Calculated properties

[harmonic transition-state theory on optB88-vdW//rev-vdW-DF2] the reaction CH4* → CH3* + H* on Mo(110) (remark: the same calculation in rev-vdW-DF2 missed its lab check on barriers): 200 °C forward rate constant, log10(k/s⁻¹) = 2.9, 300 °C forward rate constant, log10(k/s⁻¹) = 4.0, 400 °C forward rate constant, log10(k/s⁻¹) = 4.9, log₁₀(k_−1/s⁻¹), reverse step, per site with θ = 1 for each reacting adsorbate, T = 300 °C = 0.5, base-10 logarithm of the reactive sticking coefficient at 300 °C = -6.9
[r2SCAN+rVV10] SiO2 in a low-density amorphous state, one Kr atom, at one cell's bottleneck, in a ring of 10 Si and 10 O atoms, centred 2.87 Å from the nearest atom of the undisturbed glass, closest contact Kr to O 3.01 Å (remark: the glass is a bond-switching model): distance covered in the barrier-crossing hop = 6.0 Å, largest net host-atom displacement for the hop across the barrier = 0.1 Å, energy barrier for that single jump from its higher-energy side at coarser settings = 0.26 eV, activation energy for that single hop out of the deeper well (coarser computational settings) = 0.31 eV
[r²SCAN] low-density amorphous structure of InGaZnO4 at 5.24 grams per cubic centimetre, Zn atom (bonded to 5 O at 1.99 to 2.29 Å), defect-free, quenched sample 5 (remark: such values missed their lab check; a learned potential made the glass): ⁶⁷Zn C_Q = 17.9 MHz, EFG tensor asymmetry = 0.66
[PBEsol] perovskite (CaTiO3)_8 containing 1 Ca-site La and 1 Ti-site Al, one quasi-random cell, stress-free, space group P1, pseudocubic axes a ≤ b ≤ c, single domain at 0 K and fixed strain (remark: the same calculation in r2SCAN+rVV10 missed its lab check; the cell is polar, so this may be a frozen ferroelectric's response; r2SCAN+rVV10 overestimates undoped CaTiO3's permittivity): differential permittivity along b averaged over fields from −1 to +1 MV/cm = 149, b-axis induced polarization at E = 1 MV/cm (stiffer bias polarity) = 11.47 μC/cm², energy storage density at 1 MV/cm along b, in the stiffer direction = 4.39 J/cm³, electric-field-induced polarisation under 1 MV/cm in the more polarisable sense of the b axis = 14.70 μC/cm², b-axis energy storage density (ESD) at 1 MV/cm in the softer sense = 5.08 J/cm³
[ωB97M-V//ωB97X-D3(BJ)] gaseous SnPhCl3, name: trichloro(phenyl)tin (remark: not checked against measurements): vertical ionization energy = 9.79 eV, adiabatic ionization energy (AIE) = 9.45 eV, electron affinity at the fixed neutral geometry = 0.29 eV, adiabatic electron affinity (EA_a) = 1.87 eV, vertical photodetachment energy of the anion = 3.34 eV
[B2GP-PLYP-D3(BJ)//ωB97X-D3(BJ)] cleavage of the ZnBr–F bond in gas-phase ZnFBr (remark: not checked against measurements): energy required to break the bond at T = 0 K = 5.08 eV
[B3LYP-D4/C-PCM] intermediate in the aqueous cleavage of the Si-H bond of SiH2(GeH3)-H (a cluster model of SiGe) by HF2⁻, 3 further explicit waters, etchant at 1 mol/L, associative path; at this point: adduct: Si-H bond distance (bond to the leaving group) = 1.486 Å, new Si–F bond length = 1.934 Å, angle between the newly formed bond and the leaving-group bond = 86 °
[r²SCAN] costibite cobalt antimony sulfide in Pmn21, r2SCAN structure, axes a < b < c (remark: its Fermi surface is small, so slight doping could change this greatly; it has a gap, or nearly one, in some functional, so may be no metal): areal ballistic conductance for transport normal to the (111) plane = 0.0147 ×10¹⁵ S/m²